Crystal, Case, Method, Remark, Cell spin magnetic moment [μB], Largest single-site spin moment (m_max) [μB]
NaCl-type SnSe, "Mo_Sn, 1-in-16 replacement", LDA, "doubtful: the moment doesn't fit the electron count, so bands are partly filled on this k-mesh", 2.453, 1.789